DFT results

| compound | symmetry | system | functional | remark | result |
|---|---|---|---|---|---|
| tungsten phosphide | P-6m2 | - | vdW-DF-C09 | - | near-Fermi-level density of states (DOS, window half-width ≈ 0.2 eV) 0.378 states/eV per atom; Fermi velocity averaged over the Fermi surface 6.874 10⁵ m/s |
| MnVSi2 (manganese vanadium silicide) | P21 | -1.2% uniaxial strain along [010] | PBEsol | - | near-Fermi-level density of states (DOS, window half-width ≈ 0.2 eV) 0.800 states/eV per atom; spin polarization around the Fermi energy 3.63 %; maximum local spin moment 0.698 Bohr magnetons; strain energy per atom 1.867 meV per atom; stress along the uniaxial loading direction (positive for tension) -3.965 GPa |
| intermetallic Ti4Cr2AlSn | R-3m | - | PBEsol | - | near-Fermi-level density of states (DOS, window half-width ≈ 0.2 eV) 0.538 states/eV per atom |
| intermetallic NbMo | Cmmm | at 4 GPa | LDA | - | near-Fermi-level density of states (DOS, window half-width ≈ 0.2 eV) 0.575 states/eV per atom; Fermi velocity averaged over the Fermi surface 8.343 10⁵ m/s |
| La2AgZnSb4 (lanthanum silver zinc antimonide) | P-4m2 | -2% biaxial strain in the (001) plane | PBE | - | near-Fermi-level density of states (DOS, window half-width ≈ 0.2 eV) 0.222 states/eV per atom; strain energy per atom 7.445 meV per atom; mean in-plane stress (negative in compression) -2.216 GPa |
| V3S2 (vanadium sulfide) | R32 | on the lattice of Ni3S2 | WC | - | near-Fermi-level density of states (DOS, window half-width ≈ 0.2 eV) 1.039 states/eV per atom |
| PtPdSTe | R3m | - | LDA (VWN) | - | near-Fermi-level density of states (DOS, window half-width ≈ 0.2 eV) 0.557 states/eV per atom; Fermi velocity averaged over the Fermi surface 5.574 10⁵ m/s |
| CdMnO2 (cadmium manganese oxide) | R-3m | at 5 GPa | r2SCAN | doubtful | near-Fermi-level density of states (DOS, window half-width ≈ 0.2 eV) 0.071 states/eV per atom; spin polarization around the Fermi energy 87.45 % |